Calculated properties

formula, space group, system, functional, formation energy [eV per atom]
BaCu2Se2, I4/mmm, -, PBE, -0.86
CsFeO2, Fd-3m, -, r2SCAN, -1.77
CsPbO(CO3), C2, -, r2SCAN, -1.47
CsRb2Mo3Re3As6, Amm2, no spin, r2SCAN, -0.39
B9P11, Pm, -, r²SCAN+rVV10, -0.33
KCu2I3, Cmc2_1, -, r²SCAN+rVV10, -0.62
K2LiInAs2, Ibam, -, HSEsol, -0.64
H3P2OBr3, Cm, -, r²SCAN+D3, -0.47